First-principles data

When InAuSe (Cmme) is calculated with SevenNet-0 (machine-learned potential), the minimum optical phonon frequency ω_min at the Γ point (imaginary modes negative) is -35.02 cm^-1.
When CaPbZrHfO6 (I-4) is calculated with MACE-MPA-0+D3(BJ) (machine-learned potential), the atomic volume is 13.6 Å^3/atom.
We ran r²SCAN+rVV10 on boron nitride (BN) (Fmm2) (+1.2% (010) biaxial strain) and found that its ΔE vs. the undeformed cell is 8.548 meV atom⁻¹ and its direction-averaged in-plane stress σip (positive for tension) is 12.77 GPa.
When TiMoIr3Co3 (P-4m2) (+2% biaxial (001) strain at constant perpendicular cell length) is calculated with LAK, the near-Fermi-level density of states (DOS, window half-width ≈ 0.2 eV) is 0.550 states/eV per atom, the ΔE vs. the undeformed cell is 19.00 meV atom⁻¹ and the direction-averaged in-plane stress σip (positive for tension) is 10.92 GPa.
We ran SevenNet-0+D3(BJ) (machine-learned potential) on ordered AlAs0.5Sb0.5 (P-4m2) and found that its atomic volume is 25.6 Å^3/atom.
When ordered SnSe0.25S0.75 (Pm-3m) (keeping the Pb4SeS3 lattice) is calculated with MACE-MPA-0 (machine-learned potential), the minimum optical phonon frequency ω_min at the Γ point (imaginary modes negative) is -124.4 cm^-1.
When ordered Ta1.5Nb0.5S5 (P4mm) (at 1 gigapascals) is calculated with PBEsol, the near-Fermi-level density of states (DOS, window half-width ≈ 0.4 eV) is 0.448 states/eV per atom.
We ran SevenNet-0 (machine-learned potential) on PdAuSn8 (C222) and found that its atomic volume is 25.6 Å^3/atom.